r2SCAN with a full core hole run on In-Ga-Zn oxide (amorphous, 2:2:1 metal atomic ratio), O atom (of a hydroxyl; neighbours In at 2.17 Å (which has 6 O), In at 2.24 Å (6 O), In at 2.28 Å (6 O); H at 0.988 Å; 0.99 Å from the defect) at interstitial H (charge +1; as a hydroxyl; nearest metals In at 2.3 Å, Ga at 2.6 Å, In at 2.6 Å, In at 2.7 Å and Ga at 2.9 Å) (remark: such values missed their lab check; a learned potential made the glass) finished: O K-edge absorption onset shift relative to the same atom without the defect = 1.89 eV, centre-of-gravity shift of the O K-edge absorption spectrum with respect to the same atom in the defect-free cell = 1.01 eV
r2SCAN with half a core hole run on a-In2O3, O atom (neighbours In at 2.11 Å (which has 5 O), In at 2.26 Å (5 O), In at 2.26 Å (5 O), In at 2.62 Å (6 O); 2.75 Å from the defect) at an O vacancy (charge 0; the missing O was bonded to 3 In; nearest metals In at 1.5 Å, In at 2.0 Å, In at 2.3 Å, In at 3.4 Å and In at 3.6 Å) (remark: such values missed their lab check; a learned potential made the glass; it may ionize in a larger cell) finished: O K-edge absorption onset shift relative to the same atom without the defect = -0.23 eV, centre-of-gravity shift of the O K-edge absorption spectrum with respect to the same atom in the defect-free cell = -0.08 eV